Task: estimate the r2SCAN+rVV10 result for Ca2P2Se6 in R-3, no. 148 (T/K = 300).
Answer: median group velocity vg of the heat carriers in the direction of maximum thermal conductivity 1.5 km/s and median phonon scattering time for heat-carrying modes in the direction of best heat conduction 11 ps

Q: What does r2SCAN+rVV10 give for Rb3Se2S in P-62m?
A: The F_vib(50 K) is 17 meV per atom, the F_vib(100 K) is 9 meV per atom, the F_vib(200 K) is -23 meV per atom, the F_vib(298 K) is -67 meV per atom, the F_vib(600 K) is -245 meV per atom and the F_vib(1000 K) is -540 meV per atom.